Task: estimate the r²SCAN ΔSCF on r²SCAN+rVV10 geometries result for a surface Ti atom (bonded to 4 O and 2 F, and to O of the adsorbate; 1.5 Å below the adsorbate-free surface's top heavy atom) beside intact adsorbed MeOH on fluorinated rutile TiO2(110) surface (5.2 terminal F/nm², 5.2 bridging F/nm²) (coverage 0.87 × 10¹⁴ cm⁻²) (remark: its lab check passed, but had no case like this; one of several forms of this termination; the surface is metastable, as it has a lower form; less sure, as electrons probably drifted into a level that the hole pulls down; less sure for a transition metal in a compound).
Answer: ΔBE(Ti 2p3/2) vs. the substrate peak 0.76 eV and final-state (screening) contribution to the Ti 2p3/2 binding energy shift from the substrate line 0.00 eV

Task: estimate the PBEsol ΔSCF on r²SCAN+rVV10 geometries result for a surface Ti atom (bonded to 8 Si, and to Cl and W of the adsorbate; level with the adsorbate-free surface's top heavy atom; one of 2 alike) beside reacted WCl5 (split into Cl4W (on Si and Ti) and Cl (on Ti)) on clean (001) face of TiSi2 in the C54 structure (coverage 0.64 × 10¹⁴ cm⁻²) (remark: its lab check passed, but had no case like this; the thin slab distorts; the surface is metastable, as it has a lower form; other products may be lower).
Answer: ΔBE(Ti 2p3/2) vs. the substrate peak 0.64 eV

Task: estimate the PBEsol ΔSCF on r²SCAN+rVV10 geometries result for a surface Ti atom (bonded to 5 N, and to C of the adsorbate; 0.1 Å below the adsorbate-free surface's top heavy atom; one of 2 alike) beside intact adsorbed BMe3 on pristine TiN (100) facet (coverage 0.86 × 10¹⁴ cm⁻²) (remark: its lab check passed, but had no case like this).
Answer: ΔBE(Ti 2p3/2) vs. the substrate peak 0.04 eV

Q: What does PBEsol ΔSCF on r²SCAN+rVV10 geometries give for a Ti atom (in I3Ti; bonded to 3 I, and to 2 O of the surface) of reacted TiI4 (split into I3Ti (on Hf and O) and I (on Hf)) on clean m-HfO2(-111) (coverage 0.76 × 10¹⁴ cm⁻²) (remark: not checked against measurements; other products may be lower; less sure, as electrons probably drifted into a level that the hole pulls down; less sure for a transition metal in a compound)?
A: The core-level Ti 2p3/2 binding-energy shift (relative to Ti bonded to 4 I in gaseous titanium tetraiodide) is -0.86 eV.